Simulation summary

Formula & System & Method & Remark & Result \\
\hline
uncovered (110) surface of TiO$_{2}$ with the rutile structure & ordered monolayer of the alcohol C18H38O (R-OH → RO* + H*, R = octadecyl, H* on a surface anion), 2.61 molecules per nm², 1 per cell & r2SCAN+rVV10 on rev-vdW-DF2 geometries & not checked against measurements; sensitive to the slab's thickness & per-molecule reaction energy ΔE$_{r}$ (from the uncoated surface and gaseous reactant, ΔE$_{r}$ < 0 favorable) -2.71 eV \\
uncovered (110) surface of SnO$_{2}$ with the rutile structure & ordered monolayer of the amine C18H39N (R-NH2 → RNH2*, R = octadecyl), 4.66 molecules per nm², 2 per cell & r2SCAN+rVV10 on rev-vdW-DF2 geometries & not checked against measurements; sensitive to the slab's thickness; not every molecule is bonded to the surface & per-molecule reaction energy ΔE$_{r}$ (from the uncoated surface and gaseous reactant, ΔE$_{r}$ < 0 favorable) -2.85 eV \\
bare β-Ga$_{2}$O$_{3}$(010) & ordered monolayer of the sulfonic acid C4H10O3S (R-SO3H → RSO3* + H*, R = butyl, H* on a surface anion), 1.46 molecules per nm², 1 per cell & rev-vdW-DF2 & not checked against measurements; the uncoated surface has a lower, rebuilt form & per-molecule reaction energy ΔE$_{r}$ (from the uncoated surface and gaseous reactant, ΔE$_{r}$ < 0 favorable) -3.66 eV; monolayer formation energy per unit area from the uncoated surface and the gas (negative if favourable) -5.3 eV/nm² \\
bare Al(111) substrate & ordered monolayer of the amine C6H7N (R-NH2 → RNH2*, R = phenyl), 4.84 molecules per nm², 2 per cell & rev-vdW-DF2 & not checked against measurements; a thicker slab binds a little more weakly; not every molecule is bonded to the surface & per-molecule reaction energy ΔE$_{r}$ (from the uncoated surface and gaseous reactant, ΔE$_{r}$ < 0 favorable) -0.80 eV; monolayer formation energy per unit area from the uncoated surface and the gas (negative if favourable) -3.9 eV/nm² \\